Simulation summary

## (0001) surface of β-Si3N4 covered with NH2 (6.0 nm⁻²) and NH (6.0 nm⁻²), reaction N-H* + In(acac)3 → N-In(acac)2* + Hacac (first ligand exchange), simulation cell of area 1.50 nm²
r2SCAN+rVV10 results
equilibrium length of the product's newly created In-N bond: 2.03 Å